At the r2SCAN+rVV10 level, the Ta_Co substitutional defect at the coincidence interface of CoSi₂(111) terminated by Si and two graphene layers (energetically most stable site, solute density 1 per 1.10 nm², commensurate at 3:7 surface cells, rotated through 10.9°, graphene lattice strained by 0.1% and 0.1%) (remark: an idealized interface, with no sites tried inside the graphene; a lower, rearranged form isn't counted) shows a d_min(Ta-Si) at the Ta solute of 2.46 angstrom, a d_min(Ta-Co) at the Ta solute of 3.22 angstrom, a Q_Bader(Ta solute) of 0.89 e and a Voronoi volume V_V of solute Ta of 18.6 Å^3.